Calculated properties

DFT-HSE06 run on AuV4SiC2 in #187, (11-20)-oriented surface, 4.4 Å thick layer finished: calculated band gap E_g = 0.00 eV